Task: estimate the r2SCAN+rVV10 on rev-vdW-DF2 geometries result for an ordered monolayer of the amine C18H39N (R-NH2 → RNH2*, R = octadecyl) on bare monoclinic WO3(001) (remark: not checked against measurements; a small difference, which magnifies errors).
Answer: reaction energy per additional molecule as coverage goes from 1.84 to 3.69 nm⁻² (negative if favourable) -3.2 eV

Q: What does RPBE//r2SCAN+rVV10 give for an inhibitor layer of (dimethylamino)trimethylsilane (bound by SiMe3(NMe2) → SiC3H9* + C2H6N*) on W(110), with half a layer of O in threefold hollows (2×1) (1.70 nm² cell) (remark: r2SCAN+rVV10 missed its lab check on layers' densities and losses; sensitive to the site)?
A: The ΔE per molecule added, θ = 0 → 0.6 nm⁻² is 0.16 eV, the ΔE per molecule added, θ = 0.6 → 1.2 nm⁻² is 0.70 eV and the ΔE per molecule added, θ = 1.2 → 1.8 nm⁻² is 2.60 eV.